Simulation summary

Formula  Symmetry  Case  measured  Theory  Remark  Result
In3PtAu2  P4/mmm  -  -  DFT-LDA  -  average DOS within approximately ±0.2 eV of the Fermi level 0.325 states/eV per atom; isotropic shear modulus μ (Hill approximation) 20.00 GPa; Hill Young's modulus E_H 57.11 GPa; C11 147.7 GPa; C12 119.7 GPa; C13 122.2 GPa
Sn2GeCuSe4  Pm  -  -  DFT (r2SCAN)  -  calculated bandgap 0.00 eV
Na2CuSnCl6  R3  at 1 GPa  -  DFT (r2SCAN)  -  volume change -2.675 %
Co5AlSi4  P4/mmm  -  -  hybrid DFT (HSE06)  doubtful: it includes the strain energy of another functional's geometry  enthalpy of formation -0.44 eV atom⁻¹
In9SnBi2  P4/mmm  -  -  PET-MAD-S 1.6 (machine-learned potential)  -  lowest optical phonon frequency at Γ (imaginary shown as negative) -44.53 cm^-1
RhSnTe  P21/c  -  -  mTASK  -  median photon energy hν for optical transitions 2.565 eV
LaAlS3  R-3c  -  -  MACE-MPA-0+D3(BJ) (machine-learned potential)  -  lowest optical phonon frequency at Γ (imaginary shown as negative) 32.68 cm^-1
Ni4In  Imma  -  -  r²SCAN+rVV10  -  mean atomic volume 12.2 A^3/atom
In3Al2PSb4  C2  -1.5% biaxial strain in the (001) plane  -  WC  -  harmonic mean of the directional hole effective masses 0.101 mₑ
SnS  P21/m  +2% biaxial strain in the (001) plane  unstrained SnS (orthorhombic, Pnma): electron mass 0.45 m_e (density-of-states)  optB88-vdW  doubtful  electron band mass 0.18 mₑ
WSnS2Se2  P-3m1  -  -  rVV10  -  calculated bandgap 0.00 eV
Ta2Nb3Pt  Cmmm  -  -  DFT (r2SCAN)  -  volumetric mass density 13.27 g/cm^3; mean nearest-neighbor separation 2.795 Å; cell length a 4.627 Å; cell length b 13.51 Å; cell parameter along the c axis 3.346 Å; ⟨d_NN⟩ (Pt site, 14-fold coordination) 3.012 Å
MgTiO3  P4mm  -  -  DFT (r2SCAN)  doubtful  electron band mass 1.04 mₑ
GeBiSe3  R-3  -  -  PET-OMAD-S+D3(BJ) (machine-learned potential)  -  lowest optical phonon frequency at Γ (imaginary shown as negative) 30.60 cm^-1
V2Fe3Sn3  Pmmm  -  -  DFT (PBEsol)  -  magnetic moment 0.79 μB per atom
B4BiAsSb2  Amm2  +0.8% biaxial strain in the (001) plane  -  evGW0@r²SCAN  -  calculated bandgap 0.99 eV